First-principles data

With transition-state theory on ωB97M-V//r2SCAN+rVV10, we obtain for benzoic acid adsorbed on methylated a-SiO2 slab modeling SiOCH, bearing 2.8 Si-CH3 groups and 1.4 OH groups per nm² (cell footprint 1.45 nm²) (remark: not checked against measurements; one patch of a glass that a learned potential made; the slab may have a lower form) an activation energy for molecular desorption from the Arrhenius equation at 250 °C of 0.81 eV, a log10 of the first-order rate constant for molecular desorption in s⁻¹ at 150 °C of 8.4, a log10 of the first-order rate constant for molecular desorption in s⁻¹ at 250 °C of 10.2, a log10 of the first-order rate constant for molecular desorption in s⁻¹ at 350 °C of 11.5 and a log10 of the first-order rate constant for molecular desorption in s⁻¹ at 450 °C of 12.3.